Simulation summary

low-cristobalite SiO2(101) (single-silanol coverage: 4.9 nm⁻²), band of the antisymmetric C-H stretch of CH3 bonded to N (the lower in wavenumber of 2 such; 6 modes per cell) at the reacting site after the step O-Mo(NMe2)3* → O-MoH(NMe2)2* + MeN=CH2 (earlier: Mo(NMe2)4 binds at O-H and loses NMe2 as HNMe2), in-plane cell area of 1.6 nm²; GGA-PBEsol (remark: the product may have lower forms); mean length of the stretching bonds 1.107 Å